First-principles data

Compound & Theory & Remark & Result \\
\hline
amorphous Bi0.39Ta0.33Hf0.28Ox & r2SCAN+rVV10 & a learned potential made the glass & average BEC of Bi 4.31 e; average BEC of Hf 5.17 e; average BEC of O -2.57 e; average BEC of Ta 5.89 e \\
amorphous Si-Al-Sr-Zr-O-N (cation ratio Si:Al:Sr:Zr = 31:23:23:23, N/(N+O) = 0.44) & r2SCAN+rVV10 & a learned potential made the glass & average BEC of Al 2.65 e; average BEC of N -2.54 e; average BEC of O -2.16 e; average BEC of Si 3.11 e; average BEC of Sr 2.56 e; average BEC of Zr 4.27 e \\
amorphous Hf-Sc-O-N (cation ratio Hf:Sc = 85:15, N/(N+O) = 0.5) & r2SCAN+rVV10 & a learned potential made the glass & average BEC of Hf 4.86 e; average BEC of N -3.37 e; average BEC of O -2.74 e; average BEC of Sc 3.73 e \\
amorphous Ge–Te–Se (27 at.% Ge, 17 at.% Te and 56 at.% Se) & r2SCAN+rVV10 & a learned potential made the glass & average BEC of Ge 2.43 e; average BEC of Se -1.19 e; average BEC of Te 0.09 e \\
amorphous Ge–Sb–Se (20 at.% Ge, 12 at.% Sb and 68 at.% Se) & r2SCAN+rVV10 & a learned potential made the glass & average BEC of Ge 2.43 e; average BEC of Sb 2.73 e; average BEC of Se -1.20 e \\
amorphous Ge–Sb–Te–Se (30 at.% Ge, 15 at.% Sb, 18 at.% Te and 37 at.% Se) & r2SCAN+rVV10 & a learned potential made the glass & average BEC of Ge 2.18 e; average BEC of Sb 2.75 e; average BEC of Se -2.01 e; average BEC of Te -1.73 e \\
amorphous Ti58Ta42 oxide & r2SCAN+rVV10 & a learned potential made the glass & average BEC of O -2.61 e; average BEC of Ta 6.51 e; average BEC of Ti 5.18 e \\
amorphous Si-O-N (N/(N+O) = 0.45) & r2SCAN+rVV10 & a learned potential made the glass & average BEC of N -2.16 e; average BEC of O -1.79 e; average BEC of Si 3.20 e \\
an amorphous solid of 49.0% Na2O, 1.0% La2O3, 50.0% B2O3 by moles & r2SCAN+rVV10 & a learned potential made the glass & average BEC of B 1.84 e; average BEC of La 3.66 e; average BEC of Na 1.05 e; average BEC of O -1.46 e \\
amorphous AlLaOx (Al:La = 68:32) & r2SCAN+rVV10 & a learned potential made the glass & average BEC of Al 2.69 e; average BEC of La 3.96 e; average BEC of O -2.07 e \\
amorphous Sc0.29Ti0.27Zr0.25La0.19Ox & r2SCAN+rVV10 & a learned potential made the glass & average BEC of La 4.33 e; average BEC of O -2.54 e; average BEC of Sc 3.84 e; average BEC of Ti 4.63 e; average BEC of Zr 5.08 e \\
amorphous AlLaOx (Al:La = 65:35) & r2SCAN+rVV10 & a learned potential made the glass & average BEC of Al 2.72 e; average BEC of La 3.99 e; average BEC of O -2.10 e \\